Computed values

| crystal | space group | system | method | remark | result |
|---|---|---|---|---|---|
| hydroxylated monoclinic HfO2(001), with 7.6 bridging OH per nm² | - | N atom (in C6H18N3Sn; bonded to 2 C and Sn; one of 2 alike) of the adsorbed product of the step O-H* + Sn(NMe2)4 → O-Sn(NMe2)3* + HNMe2, coverage 0.95 per nm² | PBEsol ΔSCF on r2SCAN+rVV10 geometries | not checked against measurements; the product may have lower forms | nitrogen 1s binding energy minus that of nitrogen bonded to 2 carbon atoms and one tin atom in gaseous Sn(NMe2)4 -1.00 eV |
| wurtzite aluminum nitride | P63mc | Ru replacing Al, charge +1, atom: N with 3 Al at 1.91 to 1.92 Å and 1 Ru at 1.95 Å, 1.9 Å from the defect | r2SCAN ΔSCF | such values missed their lab check | N 1s core-level shift (CLS) referenced to the ideal bulk crystal 0.99 eV; N 1s BE shift due to initial-state effects, relative to the perfect lattice 1.55 eV; ΔEB(N 1s) due to final-state effects (vs. the pristine host) -0.56 eV |
| bare (110)-oriented tungsten surface | - | N atom (in C6H6N; bonded to H and C, and to 2 W of the surface) of the adsorbed product of the step aniline → NHPh* + H* (aniline dissociates at a bond to H), coverage 0.88 × 10¹⁴ cm⁻² | PBEsol ΔSCF on r2SCAN+rVV10 geometries | not checked against measurements; the product may have lower forms | core-level N 1s binding-energy shift (relative to N bonded to 2 H and C in gaseous aniline, after adding the adsorbate-free surface's work function) -1.70 eV |
| pristine am-InGaZnO4 surface | - | N atom (in C2H6N; bonded to 2 C, and to Ga of the surface) of the adsorbed product of the step Ta(NMe2)5 → Ta(NMe2)4* + NMe2*, coverage 0.86 × 10¹⁴ cm⁻² | PBEsol ΔSCF on r2SCAN+rVV10 geometries | not checked against measurements; one small patch, and a learned potential made the glass; the product may have lower forms | core-level N 1s binding-energy shift (relative to N bonded to 2 C and Ta in gaseous Ta(NMe2)5, the mean over its unlike such atoms) 1.05 eV |